DFT results

| formula | space group | functional | lithium electric field gradient (V$_{zz}$) [×10²¹ V/m²] | EFG asymmetry parameter η at the Li site | magnitude of e²qQ/h at the Li site [MHz] | highest ν$_{NQR}$(Li) [MHz] |
|---|---|---|---|---|---|---|
| LiPtI$_{4}$ | P2$_{1}$/c | r²SCAN+rVV10 | 0.02 | 0.51 | 0.019 | 0.010 |